Calculations on SrF<sub>2</sub> (space group Fm-3m, No. 225) (CaF2-type, under pure shear stress on (001) along [100]) with r²SCAN (remark: past the first instability in r2SCAN) yield a distance between the F-F neighbours that the load stretches most (at 28% shear strain) of 3.088 Å, a distance between the F-F neighbours that the load stretches most (at 31.5% shear strain) of 3.147 Å, a distance between the F-F neighbours that the load stretches most (at 35% shear strain) of 3.213 Å, a distance between the F-F neighbours that the load stretches most (at 38.5% shear strain) of 3.283 Å, a distance between the F-F neighbours that the load stretches most (at 42% shear strain) of 3.354 Å and a distance between the F-F neighbours that the load stretches most (at 45.5% shear strain) of 3.428 Å.